Simulation summary

We ran r2SCAN ΔSCF on r2SCAN+rVV10 geometries on a surface Al atom (bonded to F and 3 N; 1.7 Å below the adsorbate-free surface's top heavy atom; one of 2 alike) beside reacted HBr (split into Br (on Al) and H (on F)) on AlN(0001), with three F for every four top Al atoms (coverage 1.00 per nm²) (remark: its lab check passed, but had no case like this; the slab has an unscreened polarization field; other products may be lower) and found that its final-state term of ΔE_B(Al 2p3/2) relative to the substrate peak is 0.42 eV.